* Ag2AlH5 (P4/mmm): optB88-vdW (remark: doubtful: it includes the strain energy of another functional's geometry) energy of formation 0.43 eV per atom